DFT results

compound; space group; system; method; energy relative to the unstrained cell [meV/atom]; uniaxial stress, positive in tension [GPa]
ordered Ca2NCl0.5I0.5; #187; -2% uniaxial strain along [11-20]; r²SCAN; 3.118; -2.433